First-principles data

Compound; Theory; Remark; Work of separation [J/m²]
Σ67 (337)[1-10] symmetric tilt grain boundary in rock-salt MgO; r²SCAN; not checked against measurements; 2.25
asymmetric Σ5 (670)/(92̄0) [001] tilt boundary in fcc rhodium; GGA-PBEsol; not checked against measurements; 4.19